Calculated properties

## ordered CoGa₀.₂Al₀.₈ (No. 123)
PET-OMat-S (machine-learned potential) results
Voigt–Reuss–Hill shear modulus: 92.40 GPa
modulus of elasticity (Hill average): 235.7 GPa
C11: 246.0 GPa
C12: 139.4 GPa
C13: 138.8 GPa
C33: 247.6 GPa

## CaZnPH (No. 186)
SevenNet-l3i5 (machine-learned potential) results
Voigt–Reuss–Hill shear modulus: 35.58 GPa
modulus of elasticity (Hill average): 89.75 GPa
C11: 119.2 GPa
C12: 42.41 GPa
C13: 37.79 GPa
C33: 94.01 GPa

## Mg3WNi12 (P4/mmm)
SevenNet-l3i5 (machine-learned potential) results
Voigt–Reuss–Hill shear modulus: 60.70 GPa
modulus of elasticity (Hill average): 161.3 GPa
C11: 207.8 GPa
C12: 135.7 GPa
C13: 130.3 GPa
C33: 204.8 GPa

## Ru₂FeNiAl₄ (No. 99)
PET-OMat-S (machine-learned potential) results
Voigt–Reuss–Hill shear modulus: 92.22 GPa
modulus of elasticity (Hill average): 234.5 GPa
C11: 245.2 GPa
C12: 129.6 GPa
C13: 128.2 GPa
C33: 280.6 GPa